Crystal	Symmetry	Case	Functional	Remark	Result
C-type yttrium oxide	-	substitutional Al on the Y site (AlY), yttrium site having 6 oxygen neighbours, mean distance 2.28 Å, excess of spin-up over spin-down worth 1 μB at charge +1 and 0 μB at charge 0	HSE06	the host also self-traps holes; such energies were too low in their lab check	E_abs for hole photoemission to the valence band from q = +1 (vertical) 2.14 eV
monoclinic HfO2	P21/c	Ti on Hf's site next to interstitial N, net spin 1 μB at charge +2 and 0 μB at charge +1	r²SCAN	a lower electronic state was found; the host also self-traps holes; such energies were too low in their lab check	E_abs for hole photoemission to the valence band from q = +2 (vertical) 3.20 eV
beta-gallium oxide	-	vacancy-N pair (VGa–NO), with the Ga site 4-coordinated by O (⟨d⟩ = 1.84 Å) and the O site 3-coordinated by Ga (⟨d⟩ = 1.87 Å), net spin moment 1 μ_B at q = +1, 2 μ_B at q = 0, q = +1 metastable	HSE06	it has rearranged away from the named sites; the same atoms are lower as another defect; one charge is never the lowest (negative U); such energies were too low in their lab check	E_opt (vertical), electron photoionization to the conduction band from charge 0 3.72 eV
wurtzite aluminum nitride	-	H-Ti pair (H_i–Ti_Al), total magnetic moment 1 μB for q = +1 and 0 μB for q = 0, metastable configuration at q = 0	r²SCAN	one charge is never the lowest (negative U); a lower electronic state was found; such energies were too low in their lab check	E_opt (vertical), electron photoionization to the conduction band from charge 0 1.61 eV; vertical photoluminescence energy for hole capture at charge 0 3.30 eV
β-silicon nitride	-	H-vacancy pair (H_i–V_N), nitrogen site having 3 silicon neighbours, mean distance 1.74 Å, excess of spin-up over spin-down worth 0 μB at charge -2 and 1 μB at charge -3	HISS	such values missed their lab check	E_opt (vertical), electron photoionization to the conduction band from charge -3 1.51 eV; vertical photoluminescence energy for hole capture at charge -3 5.12 eV
cubic diamond (carbon)	-	substitutional Co atom (CoC), N↑ − N↓ equivalent to 2 μB at q = -1 and 3 μB at q = -2	r²SCAN	such energies were too low in their lab check	E_opt (vertical), electron photoionization to the conduction band from charge -2 0.39 eV; vertical photoluminescence energy for hole capture at charge -2 3.97 eV; E_abs for hole photoemission to the valence band from q = -1 (vertical) 4.34 eV
HZO	Pc, monoclinic	substitutional C on the O site (CO), initial O site with Hf×2, Zr×2 at ⟨d⟩ = 2.19 Å, final O site after gaining an electron with Hf×2, Zr×2 at ⟨d⟩ = 2.19 Å, spin moment 0 μB at q = +4, 1 μB at q = +3, metastable configuration for q = +3	HSE06	it has rearranged away from the named sites; such energies were too low in their lab check	E_opt (vertical), electron photoionization to the conduction band from charge +3 2.67 eV
wurtzite gallium nitride	P63mc, hexagonal	Sn-S pair (SnGa–SN), total magnetic moment 0 μB for q = +2 and 1 μB for q = +1, metastable configuration at q = +2	HSE06	the pair isn't bound at some charges; such energies were too low in their lab check	E_opt (vertical), electron photoionization to the conduction band from charge +1 1.11 eV; vertical photoluminescence energy for hole capture at charge +1 2.10 eV
CuAu-I ordered InGaAs2	P-4m2	Ti on Ga's site, net spin 0 μB at charge +1 and 1 μB at charge 0	r²SCAN	one charge would lose its carrier to a band; such energies were too low in their lab check	E_opt (vertical), electron photoionization to the conduction band from charge 0 0.11 eV; vertical photoluminescence energy for hole capture at charge 0 0.19 eV
monoclinic zirconia	P21/c, monoclinic	substitutional Ir on the Zr site (IrZr), N↑ − N↓ equivalent to 3 μB at q = +2 and 2 μB at q = +1	r²SCAN	the spin is unsure; the host also self-traps holes; such energies were too low in their lab check	E_abs for hole photoemission to the valence band from q = +2 (vertical) 1.38 eV
anatase titanium dioxide	I41/amd, tetragonal	Ti vacancy (VTi), total magnetic moment 1 μB for q = -1 and 0 μB for q = -2, metastable configuration at q = -1	HISS	one charge is never the lowest (negative U); such values missed their lab check	E_opt (vertical), electron photoionization to the conduction band from charge -2 3.97 eV
diamond-cubic germanium	-	H-Si pair (H_i–Si_Ge), N↑ − N↓ equivalent to 0 μB at q = +1 and 1 μB at q = 0	DD-r²SCAN	one charge is never the lowest (negative U); such values missed their lab check	E_opt (vertical), electron photoionization to the conduction band from charge 0 0.19 eV; vertical photoluminescence energy for hole capture at charge 0 0.52 eV
wurtzite ZnO	P63mc	Ir on Zn's site, net spin 2 μB at charge +1 and 3 μB at charge 0	r²SCAN	one charge would lose its carrier to a band; such energies were too low in their lab check	E_opt (vertical), electron photoionization to the conduction band from charge 0 0.87 eV; vertical photoluminescence energy for hole capture at charge 0 0.39 eV
sapphire (alumina)	-	substitutional F on the O site (FO), N↑ − N↓ equivalent to 0 μB at q = +1 and 1 μB at q = 0	HISS	one charge is never the lowest (negative U); such values missed their lab check	E_opt (vertical), electron photoionization to the conduction band from charge 0 3.40 eV; vertical photoluminescence energy for hole capture at charge 0 6.04 eV
diamond cubic silicon	-	Cl-Sn pair (Cl_i–Sn_Si), N↑ − N↓ equivalent to 0 μB at q = +1 and 1 μB at q = 0	DD-r²SCAN	the pair isn't bound at some charges; such values missed their lab check	E_opt (vertical), electron photoionization to the conduction band from charge 0 0.24 eV; vertical photoluminescence energy for hole capture at charge 0 0.90 eV
tetragonal SrTiO3	I4/mcm	vanadium (V, which isn't a vacancy) on Ti's site, net spin 0 μB at charge +1 and 1 μB at charge 0	r²SCAN	depends on the cell's size; may include a distortion of the host itself; such energies were too low in their lab check	E_opt (vertical), electron photoionization to the conduction band from charge 0 1.52 eV; vertical photoluminescence energy for hole capture at charge 0 0.78 eV
α-quartz GeO2	P3121	interstitial H, net spin 0 μB at charge +1 and 1 μB at charge 0	HSE06	one charge is never the lowest (negative U); such energies were too low in their lab check	E_opt (vertical), electron photoionization to the conduction band from charge 0 2.76 eV; vertical photoluminescence energy for hole capture at charge 0 2.83 eV
quartz (silica)	P3221, trigonal	Sn-Al pair (SnSi–AlSi), N↑ − N↓ equivalent to 0 μB at q = -1 and 1 μB at q = -2	HISS	the same atoms are lower as another defect; the pair isn't bound at some charges; such values missed their lab check	E_opt (vertical), electron photoionization to the conduction band from charge -2 2.93 eV; vertical photoluminescence energy for hole capture at charge -2 6.04 eV
wurtzite BeO	P63mc	B on Be's site, net spin 0 μB at charge -3 and 1 μB at charge -4, in a metastable form at charge -4	HISS	the same atoms are lower as another defect; an unsure charge correction; such values missed their lab check	E_opt (vertical), electron photoionization to the conduction band from charge -4 3.22 eV; vertical photoluminescence energy for hole capture at charge -4 7.62 eV
zinc-blende gallium phosphide	F-43m, cubic	substitutional As on the Ga site (AsGa), N↑ − N↓ equivalent to 0 μB at q = 0 and 1 μB at q = -1	r²SCAN	such energies were too low in their lab check	E_opt (vertical), electron photoionization to the conduction band from charge -1 0.62 eV; vertical photoluminescence energy for hole capture at charge -1 1.23 eV
bixbyite indium oxide	Ia-3, cubic	substitutional Te on the O site (TeO), N↑ − N↓ equivalent to 1 μB at q = +5 and 0 μB at q = +4	HSE06	one charge is never the lowest (negative U); it has rearranged away from the named sites; an unsure charge correction; the host also self-traps holes; such energies were too low in their lab check	E_abs for hole photoemission to the valence band from q = +5 (vertical) 1.50 eV
zinc-blende gallium antimonide	-	substitutional Ti on the Ga site (TiGa), N↑ − N↓ equivalent to 1 μB at q = 0 and 2 μB at q = -1	r²SCAN	such energies were too low in their lab check	E_opt (vertical), electron photoionization to the conduction band from charge -1 0.07 eV; vertical photoluminescence energy for hole capture at charge -1 0.35 eV
3C-silicon carbide	-	N interstitial (N_i), N↑ − N↓ equivalent to 1 μB at q = 0 and 0 μB at q = -1	DD-r²SCAN	a lower electronic state was found; such values missed their lab check	E_opt (vertical), electron photoionization to the conduction band from charge -1 1.01 eV; vertical photoluminescence energy for hole capture at charge -1 1.59 eV
rutile tin dioxide	P42/mnm, tetragonal	substitutional Bi on the Sn site (BiSn), N↑ − N↓ equivalent to 0 μB at q = +1 and 1 μB at q = 0	HISS	such values missed their lab check	E_opt (vertical), electron photoionization to the conduction band from charge 0 2.15 eV; vertical photoluminescence energy for hole capture at charge 0 1.90 eV
A-lanthanum oxide	-	substitutional Ge on the La site (GeLa), N↑ − N↓ equivalent to 0 μB at q = -1 and 1 μB at q = -2	r²SCAN	one charge is never the lowest (negative U); such energies were too low in their lab check	E_opt (vertical), electron photoionization to the conduction band from charge -2 2.03 eV
zinc-blende gallium arsenide	F-43m, cubic	Rh interstitial (Rh_i), N↑ − N↓ equivalent to 1 μB at q = 0 and 0 μB at q = -1	HISS	such values missed their lab check	E_opt (vertical), electron photoionization to the conduction band from charge -1 0.81 eV; vertical photoluminescence energy for hole capture at charge -1 0.91 eV
B1 magnesium oxide	-	substitutional Pt on the Mg site (PtMg), N↑ − N↓ equivalent to 1 μB at q = -1 and 0 μB at q = -2	DD-r²SCAN	such values missed their lab check	E_opt (vertical), electron photoionization to the conduction band from charge -2 4.45 eV; vertical photoluminescence energy for hole capture at charge -2 4.17 eV